Calculated properties

Within r²SCAN+rVV10, CuAlCl4 (space group I-4) is found to have a net magnetization of 0.0 μB/atom.
Within PBE, a (0001)-oriented surface of nickel titanium sulfide (Ni3TiS5) (space group P-3m1) (no spin) is found to have an E_vac − EF of 5.5 eV.